When Rb2LaBiTe2S2 [P2/m, No. 10] is calculated with r2SCAN+SOC (remark: doubtful: the cell and its end members may not have kept one structure), the energy relative to the composition-weighted average of Rb2LaBiTe4 and Rb2LaBiS4 in their P2/m forms is 38.22 meV atom⁻¹.